H₂* → 2 H* on silicon-terminated tetragonal WSi₂(112) precovered with 7.2 fluorine atoms per square nanometre, 1.24 nm² surface supercell; rev-vdW-DF2 (remark: the surface itself rearranges; may include a further rebuilding of the surface); H···H distance in the TS, breaking bond: 0.91 Å; modulus of the imaginary harmonic frequency of the transition structure on a rigid slab: 582 cm⁻¹; Q_ads^TS (Bader, net): -0.24 e; ZPE correction to the forward barrier: -0.01 eV